Simulation summary

CdSiP<sub>2</sub> (space group #122), hole carriers
functional: HSE06 + SOC
maximum S²σ/τ at 300 K: 28 ×10¹⁰ W/(m K² s)
maximum S²σ/τ at 600 K: 58 ×10¹⁰ W/(m K² s)
maximum S²σ/τ at 900 K: 72 ×10¹⁰ W/(m K² s)

Ge4SeS3 (space group Pm), holes
functional: HSE06 + SOC
maximum S²σ/τ at 300 K: 17 ×10¹⁰ W/(m K² s)
maximum S²σ/τ at 600 K: 52 ×10¹⁰ W/(m K² s)
maximum S²σ/τ at 900 K: 86 ×10¹⁰ W/(m K² s)

Zn<sub>2</sub>Ge<sub>3</sub>O<sub>8</sub> (space group #12), n-type carriers
functional: HSE06 + SOC
maximum S²σ/τ at 300 K: 2.3 ×10¹⁰ W/(m K² s)
maximum S²σ/τ at 600 K: 6.3 ×10¹⁰ W/(m K² s)
maximum S²σ/τ at 900 K: 11 ×10¹⁰ W/(m K² s)

SrPt<sub>4</sub>P<sub>6</sub> (space group #15), n-type carriers
functional: HSE06 + SOC
max. power factor/τ (Seebeck magnitude ≥ 100 μV/K, T = 300 K): 5.3 ×10¹⁰ W/(m K² s)
max. power factor/τ (Seebeck magnitude ≥ 100 μV/K, T = 600 K): 17 ×10¹⁰ W/(m K² s)

half-Heusler LiAlSi, n-type carriers
functional: HSE06 + SOC
max. power factor/τ (Seebeck magnitude ≥ 100 μV/K, T = 900 K): 40 ×10¹⁰ W/(m K² s)

AgGe<sub>2</sub>As<sub>3</sub> (space group #9), hole carriers
functional: HSE06 + SOC
maximum S²σ/τ at 300 K: 6.1 ×10¹⁰ W/(m K² s)
maximum S²σ/τ at 600 K: 14 ×10¹⁰ W/(m K² s)
maximum S²σ/τ at 900 K: 19 ×10¹⁰ W/(m K² s)

chalcopyrite MgGeP<sub>2</sub>, n-type carriers
functional: HSE06 + SOC
maximum S²σ/τ at 300 K: 10 ×10¹⁰ W/(m K² s)
maximum S²σ/τ at 600 K: 36 ×10¹⁰ W/(m K² s)
maximum S²σ/τ at 900 K: 71 ×10¹⁰ W/(m K² s)

ZnPtO<sub>3</sub> (space group #148), hole carriers
functional: r2SCAN + SOC
maximum S²σ/τ at 300 K: 26 ×10¹⁰ W/(m K² s)
maximum S²σ/τ at 600 K: 35 ×10¹⁰ W/(m K² s)
maximum S²σ/τ at 900 K: 34 ×10¹⁰ W/(m K² s)